DFT results

r2SCAN gives AlZrAu$_{2}$ (space group P4/mmm, #123) (remark: doubtful) a density of states within about 0.2 eV of the Fermi level of 0.610 states/eV per atom and a mean Fermi velocity of 5.939 10⁵ m/s.

r2SCAN predicts that Cu3AsS4 (space group P-43m) (-2% uniaxial strain along [110]) has a density of states within about 0.2 eV of the Fermi level of 0.270 states/eV per atom, an energy relative to the unstrained cell of 2.039 meV/atom and a uniaxial stress, positive in tension of -1.830 GPa.